Calculated properties

tetragonal As$_{4}$Ni$_{3}$RhSr$_{2}$ [P$\bar{4}$m2, #115] / r2SCAN / average Bader charge of Sr 1.38 e / average Bader charge of Ni -0.06 e / average Bader charge of Rh -0.40 e / average Bader charge of As -0.55 e
monoclinic GaI$_{6}$Na$_{2}$Tl$_{3}$ [C2/m, #12] / r²SCAN+rVV10 / average Bader charge of Na 0.87 e / average Bader charge of Tl 0.58 e / average Bader charge of Ga 0.56 e / average Bader charge of I -0.67 e
orthorhombic As$_{2}$Cs$_{2}$InLi [Ibam, #72] / r²SCAN+rVV10 / average Bader charge of Cs 0.69 e / average Bader charge of Li 0.88 e / average Bader charge of In 0.65 e / average Bader charge of As -1.45 e
KLi2VO4 [I-42m] / r2SCAN / average Bader charge of K 0.83 e / average Bader charge of Li 0.91 e / average Bader charge of V 2.24 e / average Bader charge of O -1.22 e
cubic CdHo [Pm$\bar{3}$m, #221] / r2SCAN / average Bader charge of Ho 1.39 e / average Bader charge of Cd -1.39 e
trigonal Br$_{8}$Cs$_{3}$Hg$_{2}$Tl [P$\bar{3}$m1, #164] / r²SCAN+rVV10 / average Bader charge of Cs 0.88 e / average Bader charge of Tl 0.66 e / average Bader charge of Hg 0.68 e / average Bader charge of Br -0.58 e
orthorhombic Ge$_{6}$Nb$_{5}$V$_{5}$ [Amm2, #38] / r2SCAN / average Bader charge of Nb 0.75 e / average Bader charge of V 0.79 e / average Bader charge of Ge -1.29 e
Sr2GaAsN [P21/m] / r2SCAN / average Bader charge of Sr 1.41 e / average Bader charge of Ga 0.34 e / average Bader charge of As -1.36 e / average Bader charge of N -1.81 e
tetragonal FeK$_{2}$O$_{4}$Sr [I$\bar{4}$, #82] / r²SCAN+U / average Bader charge of K 0.83 e / average Bader charge of Sr 1.59 e / average Bader charge of Fe 1.78 e / average Bader charge of O -1.26 e
reedmergnerite (BNaO$_{8}$Si$_{3}$) / r2SCAN / average Bader charge of Na 0.91 e / average Bader charge of Si 3.35 e / average Bader charge of B 2.46 e / average Bader charge of O -1.68 e
V3ZnC [Cmcm] / r2SCAN / average Bader charge of V 0.96 e / average Bader charge of Zn -0.96 e / average Bader charge of C -1.92 e
monoclinic C$_{16}$H$_{12}$N$_{2}$ [P2$_{1}$/c, #14] / r²SCAN+rVV10 / average Bader charge of C 0.12 e / average Bader charge of H 0.05 e / average Bader charge of N -1.28 e
monoclinic HfNa$_{3}$Pu$_{2}$Se$_{6}$ [C2/m, #12] / r²SCAN+rVV10 / average Bader charge of Na 0.86 e / average Bader charge of Pu 1.61 e / average Bader charge of Hf 2.07 e / average Bader charge of Se -1.31 e
Zn3Cr4(PO4)6 [P-1] / r²SCAN+U / average Bader charge of Zn 1.45 e / average Bader charge of Cr 1.99 e / average Bader charge of P 3.89 e / average Bader charge of O -1.49 e
tetragonal AgAu$_{2}$GaSr [I$\bar{4}$m2, #119] / r2SCAN / average Bader charge of Sr 1.47 e / average Bader charge of Ag -0.06 e / average Bader charge of Au -0.88 e / average Bader charge of Ga 0.36 e
trigonal Ac$_{3}$B$_{2}$LiO$_{8}$ [P$\bar{3}$m1, #164] / r2SCAN / average Bader charge of Li 0.91 e / average Bader charge of Ac 2.28 e / average Bader charge of B 2.40 e / average Bader charge of O -1.57 e
monoclinic AcB$_{2}$CeO$_{6}$ [C2/c, #15] / r²SCAN+U / average Bader charge of Ce 2.24 e / average Bader charge of Ac 2.39 e / average Bader charge of B 2.40 e / average Bader charge of O -1.57 e
rhombohedral BiIn$_{5}$ [R32, #155] / r2SCAN / average Bader charge of In 0.06 e / average Bader charge of Bi -0.30 e
rhombohedral Bi$_{4}$F$_{15}$ [R$\bar{3}$c, #167] / r2SCAN / average Bader charge of Bi 2.58 e / average Bader charge of F -0.69 e
PaCl4 [I41/amd] / r²SCAN+rVV10 / average Bader charge of Pa 2.52 e / average Bader charge of Cl -0.63 e
hexagonal Ba$_{3}$NP [P6$_{3}$/mmc, #194] / r²SCAN+rVV10 / average Bader charge of Ba 1.24 e / average Bader charge of P -1.95 e / average Bader charge of N -1.77 e
MoMnPt14 [P4/mmm] / r2SCAN / average Bader charge of Mo 1.32 e / average Bader charge of Mn 1.13 e / average Bader charge of Pt -0.18 e
monoclinic C$_{12}$H$_{16}$Cl$_{2}$CuN$_{4}$O$_{4}$ [P2$_{1}$/c, #14] / r²SCAN+rVV10 / average Bader charge of N -1.33 e / average Bader charge of H 0.33 e / average Bader charge of Cu 1.24 e / average Bader charge of C 0.43 e / average Bader charge of O -1.21 e / average Bader charge of Cl -0.77 e
orthorhombic CoO$_{4}$SrY [Aem2, #39] / r²SCAN+U / average Bader charge of Sr 1.58 e / average Bader charge of Y 2.21 e / average Bader charge of Co 1.49 e / average Bader charge of O -1.32 e